First-principles data

Formula	Space group	Functional	Formation enthalpy [eV atom⁻¹]
hexagonal AgBa₂AsSe	P6₃/mmc	HSE06 hybrid DFT	-1.47